Computed values

compound & space group & case & functional & remark & result \\
\hline
Zr3SiO8 & I-42m & (112) surface & r2SCAN & - & surface energy γ 1.54 J/m2 \\
I222 Ag2BaSnSe4(010) on F-43m GaAs(111)B & - & - & r2SCAN+rVV10 & - & interfacial work of separation 1.06 J/m2; shortest interfacial contact distance 2.37 Å; potential step due to the interface dipole 0.109 eV \\
tetragonal AlInAs$_{2}$ (100) [zincblende (110)] covered by tetragonal YSi$_{2}$ (001) & - & - & r2SCAN+rVV10 & - & shortest interfacial contact distance 2.42 Å; potential step due to the interface dipole -0.405 eV \\
Fm-3m LaBi(100) on Pnma SrGd2O4(001) & - & - & r2SCAN+rVV10 & - & shortest interfacial contact distance 2.39 Å; potential step due to the interface dipole 0.968 eV \\
β-TeO$_{3}$ (0001) covered by orthorhombic Si$_{2}$N$_{2}$O (010), fit 3 & - & - & r2SCAN+rVV10 & - & interfacial work of separation 2.91 J/m2; shortest interfacial contact distance 1.41 Å; potential step due to the interface dipole -1.27 eV \\
α-BiTaO$_{4}$ (010)/TiO$_{2}$ (101) (I4$_{1}$/amd) junction & - & - & r2SCAN+rVV10 with HSE06 band edges & - & band offset VBM(BiTaO$_{4}$) − VBM(TiO$_{2}$) 2.26 eV; band offset CBM(BiTaO$_{4}$) − CBM(TiO$_{2}$) 2.89 eV \\
fcc Rh (111)/rhombohedral CsICl$_{2}$ (11$\bar{2}$0) stack & - & - & r2SCAN+rVV10 with HSE06 band edges & this method failed a lab check: a barrier's change between two metals on one substrate & electron Schottky barrier 2.28 eV; hole Schottky barrier 0.927 eV \\
Ca(OH)2 on PtTeSe & - & - & r2SCAN+rVV10 & - & E$_{bind}$ 12.8 meV Å⁻²; separation between the two sheets 2.35 Å; interface dipole barrier -0.313 eV \\
Mg2Sn2Sb3N & C2 & (001) surface & r2SCAN & - & surface energy γ 0.52 J/m2 \\
I4/mmm Pa(101) on Pnma SrCaSi(001) & - & - & r2SCAN+rVV10 & this method failed a lab check: work of separation & interfacial work of separation 1.53 J/m2 \\
cubic RhSi (111)/rhombohedral NiBr$_{2}$ (0001) stack & - & - & r2SCAN+rVV10 with HSE06 band edges & this method failed a lab check: a barrier's change between two metals on one substrate & electron Schottky barrier 1.08 eV; hole Schottky barrier 2.20 eV \\
P-43m Cu3TaSe4(110) on P63/mmc LiO(11-20) & - & - & r2SCAN+rVV10 & - & interfacial work of separation 0.833 J/m2; shortest interfacial contact distance 1.94 Å; potential step due to the interface dipole 0.729 eV \\
P-4m2 InGaSb2(100) [zincblende (110)] on I-42d CuGaSe2(110) & - & - & r2SCAN+rVV10 & - & interfacial work of separation 0.503 J/m2; shortest interfacial contact distance 2.55 Å; potential step due to the interface dipole -0.327 eV \\
Ag(Ge) alloy at 600 K & - & - & r2SCAN & - & segregation free energy at grain boundaries (ΔF$_{seg}$) -0.231 eV; most negative segregation energy -0.431 eV; volume change per solute atom 0.09 Å³ \\
Pnma GeSe(001) on Fd-3m MgSc2S4(110) & - & - & r2SCAN+rVV10 & - & interfacial work of separation 0.522 J/m2; shortest interfacial contact distance 2.27 Å; potential step due to the interface dipole -0.144 eV \\
tetragonal CuBSe$_{2}$ (110) covered by bcc Nb (110) & - & - & r2SCAN+rVV10 & - & shortest interfacial contact distance 2.16 Å; potential step due to the interface dipole 0.442 eV \\
orthorhombic ScSi (001)/hexagonal AlN (10$\bar{1}$0) stack & - & - & r2SCAN+rVV10 with HSE06 band edges & this method failed a lab check: a barrier's change between two metals on one substrate & electron Schottky barrier 2.12 eV; hole Schottky barrier 3.53 eV \\
P4/nmm CuMnAs(001) on Pnma Sb2S3(100) & - & - & r2SCAN+rVV10 with HSE06 band edges & this method failed a lab check: a barrier's change between two metals on one substrate & electron Schottky barrier 0.956 eV; hole Schottky barrier 0.828 eV \\
cubic Ti$_{2}$C (100) covered by fcc Rh (100) & - & - & r2SCAN+rVV10 & - & interfacial work of separation 4.85 J/m2; shortest interfacial contact distance 2.02 Å; interfacial contact potential 1.30 eV \\
cubic GaAs (111)B covered by rhombohedral InSe (0001) & - & - & r2SCAN+rVV10 & - & interfacial work of separation 0.350 J/m2; shortest interfacial contact distance 2.54 Å; potential step due to the interface dipole -0.593 eV \\
F-43m GaSb(110) on Fm-3m Cs2PbCl6(110) & - & - & r2SCAN+rVV10 & - & interfacial work of separation 0.819 J/m2; shortest interfacial contact distance 2.25 Å; potential step due to the interface dipole -1.08 eV \\
monoclinic LuNbO$_{4}$ (110)/trigonal BaMg$_{2}$Bi$_{2}$ (10$\bar{1}$1) junction, fit 2 & - & - & r2SCAN+rVV10 with HSE06 band edges & - & band offset VBM(LuNbO$_{4}$) − VBM(BaMg$_{2}$Bi$_{2}$) -4.44 eV; band offset CBM(LuNbO$_{4}$) − CBM(BaMg$_{2}$Bi$_{2}$) 0.197 eV \\
Fm-3m KBr(100) on Fd-3m Si(110), fit 3 & - & - & r2SCAN+rVV10 with HSE06 band edges & - & band offset VBM(KBr) − VBM(Si) -2.23 eV; band offset CBM(KBr) − CBM(Si) 2.17 eV \\
orthorhombic Zr$_{2}$Se (010)/orthorhombic GeS (100) stack & - & - & r2SCAN+rVV10 with HSE06 band edges & this method failed a lab check: a barrier's change between two metals on one substrate & electron Schottky barrier 0.923 eV; hole Schottky barrier 0.766 eV \\
P42/mnm NiF2(100) on P3121 Te(10-10) & - & - & r2SCAN+rVV10 with HSE06 band edges & - & band offset VBM(NiF$_{2}$) − VBM(Te) -3.67 eV; band offset CBM(NiF$_{2}$) − CBM(Te) 1.91 eV \\
fluorite-type DyH$_{2}$ (111)/cubic ZrO$_{2}$ (111) stack & - & - & r2SCAN+rVV10 with HSE06 band edges & this method failed a lab check: a barrier's change between two metals on one substrate; 4f levels left out & electron Schottky barrier 0.681 eV; hole Schottky barrier 4.31 eV \\
pyrochlore Lu$_{2}$Sn$_{2}$O$_{7}$ (110) covered by tetragonal HfO$_{2}$ (100) & - & - & r2SCAN+rVV10 & - & interfacial work of separation 2.05 J/m2; shortest interfacial contact distance 2.02 Å; potential step due to the interface dipole -0.122 eV \\
orthorhombic Te$_{2}$SO$_{7}$ (010)/trigonal CaMg$_{2}$Sb$_{2}$ (10$\bar{1}$1) junction & - & - & r2SCAN+rVV10 with HSE06 band edges & - & band offset VBM(Te$_{2}$SO$_{7}$) − VBM(CaMg$_{2}$Sb$_{2}$) -4.58 eV; band offset CBM(Te$_{2}$SO$_{7}$) − CBM(CaMg$_{2}$Sb$_{2}$) -0.931 eV \\
NaTaO3/LaScO3 on SmScO3(001) & - & - & a dielectric-dependent hybrid + spin-orbit coupling & this method failed a lab check: barrier for electrons & band offset CBM(LaScO$_{3}$) − CBM(NaTaO$_{3}$) 2.26 eV \\
cubic SrTiO$_{3}$ (100)/tetragonal MgAs$_{4}$ (101) junction & - & - & r2SCAN+rVV10 with HSE06 band edges & - & band offset VBM(SrTiO$_{3}$) − VBM(MgAs$_{4}$) -2.63 eV; band offset CBM(SrTiO$_{3}$) − CBM(MgAs$_{4}$) -0.695 eV \\
hexagonal Ru (10$\bar{1}$1)/cubic ZnS (110) stack & - & - & r2SCAN+rVV10 with HSE06 band edges & this method failed a lab check: a barrier's change between two metals on one substrate & electron Schottky barrier 0.867 eV; hole Schottky barrier 2.54 eV \\
Ni(111) on HfGeO4(001) (scheelite structure) & - & - & r2SCAN+rVV10 & this method failed a lab check: a work of adhesion's change between two substrates & interfacial work of separation 1.27 J/m2; adhesion work (no more than twice the surface energy of the metal) 1.27 J/m2; contact angle (CA) 119 ° \\